Calculated properties

crystal	space group	system	method	remark	result
tristrontium diarsenide	R-3c, no. 167	-	r2SCAN	-	lowest optical phonon at the zone centre (negative if imaginary) 72.08 cm⁻¹
TiV2CrC4	R3m	-	SevenNet-l3i5 (machine-learned potential)	-	shear modulus (Hill average) 123.9 GPa; Young's modulus (Hill average) 331.3 GPa; elastic constant C11 500.0 GPa; elastic constant C12 253.4 GPa; elastic constant C13 260.3 GPa; elastic constant C33 504.8 GPa
cesium lead zinc sulfide Cs2PbZn2S4	C2/m, no. 12	biaxially strained by +1.6% in the (001) plane	r2SCAN	-	hole mass (harmonic mean over directions) 1.226 m_e; median energy of the optical transitions 5.603 eV; energy relative to the unstrained cell 2.512 meV/atom; mean in-plane stress, positive in tension 0.987 GPa
Ag2HgGeSe2Te2	P1	-	r2SCAN	-	energy of formation -0.14 eV per atom
barium hexafluoroiridate(IV)	R-3m, no. 166	under uniaxial strain of +1.5% in the [11-20] direction	r2SCAN	doubtful	energy relative to the unstrained cell 0.397 meV/atom
copper cobalt germanide CuCo5Ge3	P6_3/mcm, no. 193	-	WC	-	computed band gap 0.00 eV
scandium indium gallium nitride Sc2In3Ga2N7	I4mm, no. 107	-	LDA	doubtful: it includes the strain energy of another functional's geometry	energy of formation -0.92 eV per atom
Mn-Fe-Al compound MnFe4Al3	P4/mmm, no. 123	under uniaxial strain of +2% in the [001] direction	HSE06	doubtful: the cell isn't fully relaxed	net moment 1.89 μB per atom